Calculated properties

At the r2SCAN meta-GGA level, monoclinic (P21/c) HfO2 with Pb on 9.38% of the cation sites and compensating vacancies on 4.69% of the O sites (stress-free, one quasi-random Hf29Pb3O61 cell) (remark: not checked against measurements) shows an energy relative to the polar Pca21 phase of -16.6 meV per formula unit.